| formula | symmetry | case | functional | remark | result |
|---|---|---|---|---|---|
| TiCo | P4/nmm | - | r2SCAN+rVV10 | - | net magnetic moment μ 0.63 μB/atom |
| LaPt₂GeSi | Pmm2 | +3% biaxial strain in the (100) plane | BLYP | - | computed band gap Eg 0.00 eV |
| Cd₃In₂GeO₈ | Cm | -1.5% biaxial strain in the (001) plane | GGA-PBEsol | - | largest O–ligand distance in the first coordination shell 2.281 angstrom; perpendicular strain ε⊥ along the (001) normal 2.389 % |
| MnCoPtNi | Pmmm | -1.5% biaxial strain in the (100) plane | MACE-MPA-0 (machine-learned potential) | - | energy difference ΔE with respect to the unstrained lattice 5.693 meV atom⁻¹; ⟨σ∥⟩ (tension positive) -4.945 GPa |
| ordered Mg₀.₅Cd₀.₅S | P3m1 | - | vdW-DF | - | average volume per atom 25.4 A^3/atom |
| ordered Cd₀.₇₅Zn₀.₂₅Se | Cm | +2% biaxial strain in the (010) plane | GGA-PBEsol | - | average volume per atom 27.2 A^3/atom |
| CoCuRh₄O₈ | F-43m | - | GGA-PBEsol | - | a-axis length 8.455 angstrom; ρ_calc 7.277 g/cc; mean NN distance 1.981 angstrom |
| Ge2SiN4 | R3m | - | r²SCAN | - | computed direct gap Eg,dir 2.339 eV |
| LiScBr₄ | Cmmm | - | PBE0 | - | computed band gap Eg 4.13 eV |
| HfSi2O6 | C222 | - | AM05 | - | computed band gap Eg 5.02 eV |
| MnIrB₂P₂ | P1 | - | optB88-vdW | doubtful | density of states within about 0.2 eV of the Fermi energy 0.186 states/eV per atom |
| RuCoSi₂ | P4/mmm | - | BLYP | doubtful: it includes the strain energy of another functional's geometry | formation energy from the elements -0.10 eV atom⁻¹ |